Calculated properties

[PBEsol] Ga2Al2N3Sb [P3m1], at 5 GPa (remark: without LO-TO splitting): ω_max(Γ) = 739 cm^-1
[PET-OMAD-S+D3(BJ) (machine-learned potential)] Al4As4HgSe [R3m], at the lattice parameters of HgGa4As4Se (remark: without LO-TO splitting): ω_max(Γ) = 395 cm^-1